Calculated properties

We ran DFT-r2SCAN on Li4RuTcO6 (C2) and found that its vibrational free energy (50 K) is 70 meV/atom, its vibrational free energy (100 K) is 70 meV/atom, its vibrational free energy (200 K) is 64 meV/atom, its vibrational free energy (298 K) is 51 meV/atom, its vibrational free energy (600 K) is -24 meV/atom and its vibrational free energy (1000 K) is -179 meV/atom. We ran DFT-r2SCAN on KCaBe2(BO3)2F (P-31c) (absolute temperature 300 K) and found that its median free path (heat carriers) is 10 nm, its median speed (heat carriers) is 3.3 km/s and its median lifetime (heat carriers) is 3.2 ps. When BaMgSi (Pnma) is calculated with r²SCAN+SOC (remark: The undoped crystal's own electrons and holes change the coefficient by 10 μV/K or more up to 10¹⁸ per cm³ at 300 K, up to 10¹⁹ at 600 K and up to 10²⁰ at 900 K, and the second set's often at heavier doping and lower temperature too. Those values hang on the gap, and on giving electrons and holes the same relaxation time. r2SCAN usually makes a gap too narrow. HSE06 gives these bands a gap of 0.37 eV), the undoped conductivity over relaxation time (c, 300 K) is 0.021 ×10¹⁸ per Ω m s, the undoped conductivity over relaxation time (c, 600 K) is 0.73 ×10¹⁸ per Ω m s and the undoped conductivity over relaxation time (c, 900 K) is 3.0 ×10¹⁸ per Ω m s. We ran r²SCAN+rVV10 on Pd(AsF6)2 (P-1) and found that its vibrational free energy (50 K) is 63 meV/atom, its vibrational free energy (100 K) is 61 meV/atom, its vibrational free energy (200 K) is 50 meV/atom, its vibrational free energy (298 K) is 30 meV/atom, its vibrational free energy (600 K) is -64 meV/atom and its vibrational free energy (1000 K) is -246 meV/atom. When caesium tetrachloropalladate(II) (P4/mmm) (absolute temperature 300 K) is calculated with r²SCAN+rVV10, the frequency below which heat is carried (50%) is 24 cm-1 and the frequency below which heat is carried (90%) is 53 cm-1. When sodium metaniobate (R3c) is calculated with DFT-r2SCAN, the energy above hull is 0.0 meV/atom, the cohesive energy is 5.95 eV/atom and the density is 4.55 g/cm³. Experiment gives NaNbO3 (natroniobite) a density of 4.4 g/cm³ (natural mineral). We ran r²SCAN+U on Magnéli phase Ti7O13 and found that its isochoric specific heat at 298 K is 0.685 J/(g K). We ran r²SCAN+SOC on Cu2BeGeS4 (I-42m) (remark: The undoped crystal's own electrons and holes change the coefficient by 10 μV/K or more up to 10¹⁸ per cm³ at 600 K and up to 10¹⁹ at 900 K, and the second set's often at heavier doping and lower temperature too. Those values, of which some even have their sign reversed, hang on the gap, and on giving electrons and holes the same relaxation time. r2SCAN usually makes a gap too narrow. HSE06 gives these bands a gap of 1.53 eV) and found that its undoped conductivity over relaxation time (a, 600 K) is 0.012 ×10¹⁸ per Ω m s, its undoped conductivity over relaxation time (a, 900 K) is 0.22 ×10¹⁸ per Ω m s, its undoped conductivity over relaxation time (c, 600 K) is 0.0061 ×10¹⁸ per Ω m s and its undoped conductivity over relaxation time (c, 900 K) is 0.092 ×10¹⁸ per Ω m s. When holes in MgNb2O4 (Pbcm) is calculated with r²SCAN+SOC, the Seebeck coefficient at 900 K (doping 1e+18 per cm³) is 603 μV/K, the Seebeck coefficient at 900 K (doping 1e+19 per cm³) is 406 μV/K, the Seebeck coefficient at 900 K (doping 1e+20 per cm³) is 217 μV/K and the Seebeck coefficient at 900 K (doping 1e+21 per cm³) is 84 μV/K. We ran r²SCAN+U on Sr4FeRuO8 (Cmmm) (at 300 K) and found that its frequency below which heat is carried (50%) is 63 cm-1 and its frequency below which heat is carried (90%) is 238 cm-1. We ran HSE06+SOC on electrons in AgNO2 (Imm2) and found that its Seebeck coefficient at 600 K (doping 1e+18 per cm³) is -735 μV/K, its Seebeck coefficient at 600 K (doping 1e+19 per cm³) is -536 μV/K, its Seebeck coefficient at 600 K (doping 1e+20 per cm³) is -340 μV/K and its Seebeck coefficient at 600 K (doping 1e+21 per cm³) is -152 μV/K. We ran DFT-r2SCAN on Ba3Sc2O5F2 (I4/mmm) (remark: without LO-TO splitting) and found that its highest zone-center phonon frequency is 701 cm-1.